[DD-r2SCANH] Na2LiScO2(N3)2 in C2/m: calculated VBM–CBM gap = 6.46 eV
[r2SCAN+U] post-perovskite manganic oxide: calculated smallest valence-to-conduction band separation at the same k-point = 0.44 eV [experiment: Mn2O3 (ζ, perovskite, P-1): band gap = 0.45 eV (direct)]
[r²SCAN] YTl2 in I41/amd: atomic volume = 26.8 A^3/atom
[r2SCANh] BaBeGe2S6 in C2: calculated smallest valence-to-conduction band separation at the same k-point = 3.59 eV, ρ_calc = 3.01 g/cm³, decomposition energy (negative if stable) = 94 meV/atom